formula  case  functional  remark  result
H/O/TiN(111) with a full O layer on the next-layer N sites and an H:O ratio of 1:3, H sitting on O  reaction O-H* + Ru(EtCp)2 → O-Ru(EtCp)* + EtCpH (Ru(EtCp)2 = bis(ethylcyclopentadienyl)ruthenium) at a full inhibitor layer of 3-hexyne (bound by hexyne + H* → C6H11*; 3.1 per nm²), 1.62 nm² surface unit cell, gas-phase pressure of 10 Pa  transition-state theory on r2SCAN+rVV10  not checked against measurements; from a constrained structure, not a true saddle; the final products' energy is unknown; with estimated vibrations  log10 of the net turnover frequency in s⁻¹ at 150 °C, neglecting competing reactions -55.7; log10 of the net turnover frequency in s⁻¹ at 250 °C, neglecting competing reactions -45.2; log10 of the net turnover frequency in s⁻¹ at 350 °C, neglecting competing reactions -38.1
aminated monoclinic HfO2(001), with 3.8 bridging NH2 and 3.8 bridging OH per nm²  reaction N-H* + HfCl4 → N-HfCl3* + HCl at a full inhibitor layer of aniline (bound by aniline + NH2* → C6H6N* + NH3; 3.8 per nm²), less one molecule per cell,, 1.06 nm² cell, gas at 10 Pa  transition-state theory on HSE06-D3(BJ)//r2SCAN+rVV10  not checked against measurements; the slab has a lower form; with estimated vibrations  log10 of the net turnover frequency in s⁻¹ at 150 °C, neglecting competing reactions -3.5; log10 of the net turnover frequency in s⁻¹ at 250 °C, neglecting competing reactions -0.3; log10 of the net turnover frequency in s⁻¹ at 350 °C, neglecting competing reactions 1.8
amorphous SiO2 with 4.1 OH per nm²  reaction [C2H3O2]* + Mo(MeCp)(CO)2(NO) → [C2H3O2]Mo(MeCp)(CO)(NO)* + CO (Mo(MeCp)(CO)2(NO) = dicarbonyl(methylcyclopentadienyl)(nitrosyl)molybdenum) at a full inhibitor layer of acetic acid (bound by AcOH + OH* → C2H3O2* + H2O; 3.4 per nm²), less one molecule per cell,, 1.45 nm² cell  rev-vdW-DF2//r2SCAN+rVV10  not checked against measurements; one patch of a glass that a learned potential made; the slab has a lower form  reaction energy from the separated reactants to the adsorbed products 0.93 eV
clean Ru(0001) surface  reaction [C4H8S]H* + RuO4 → [C4H8S]ORuO2(OH)* at a full inhibitor layer of butanethiol (bound by BuSH → C4H9S* + ½ H2; 5.7 per nm²), 1.57 nm² surface unit cell, gas-phase pressure of 10 Pa  transition-state theory on rev-vdW-DF2//r2SCAN+rVV10  not checked against measurements; each molecule is taken to wait as the bound ion; the adsorbed precursor is ionized, so this holds only at about one per cell; with estimated vibrations  log10 of the surface reaction rate constant relative to the adsorbed state, k in s⁻¹, T = 250 °C -1.0
bare W(110)  reaction [C4H9S]* + MoOCl4 → Cl* + [C4H9S]MoOCl3* at a full inhibitor layer of butanethiol (bound by BuSH → C4H9S* + ½ H2; 6.1 per nm²), 1.48 nm² cell, gas at 10 Pa  transition-state theory on r2SCAN+rVV10  not checked against measurements; each molecule is taken to wait as the bound ion; from a constrained structure, not a true saddle; the adsorbed precursor is ionized, so this holds only at about one per cell; the product can fall back, so it assumes a further step that takes 1 s; the top may be a constrained point on the way into the layer; with estimated vibrations  log10 of the net turnover frequency in s⁻¹ at 250 °C, neglecting competing reactions -15.8; log10 of the net turnover frequency in s⁻¹ at 400 °C, neglecting competing reactions -9.8; log10 of the net turnover frequency in s⁻¹ at 550 °C, neglecting competing reactions -8.8
clean Cu(111) surface  reaction Ir(MeCp)(chd) → Ir(MeCp)* + chd* (Ir(MeCp)(chd) = (1,3-cyclohexadiene)(methylcyclopentadienyl)iridium), 0.88 nm² surface unit cell, gas-phase pressure of 10 Pa  transition-state theory on r2SCAN+rVV10  this method missed its lab check on sticking probabilities; a by-product's leaving isn't counted; the product can fall back, so it assumes a further step that takes 1 s; with estimated vibrations  log10 of the net turnover frequency in s⁻¹ at 150 °C, neglecting competing reactions -2.0; log10 of the net turnover frequency in s⁻¹ at 250 °C, neglecting competing reactions -2.3; log10 of the net turnover frequency in s⁻¹ at 350 °C, neglecting competing reactions -3.6; log10 of the net turnover frequency in s⁻¹ at 450 °C, neglecting competing reactions -4.7